First-principles data

compound, system, functional, nearest Ru neighbour distance from the Nb solute [Å], Bader charge of the Nb solute [e], Hirshfeld-projected local moment on the Nb impurity atom [Bohr magnetons], Voronoi cell volume of the Nb solute [Å³]
Nb solute at the Σ7(21-30)[0001] STGB in hcp Ru, "lowest-energy site, one solute atom per 0.61 nm²", r2SCAN, 2.68, 1.33, 0.00, 17.1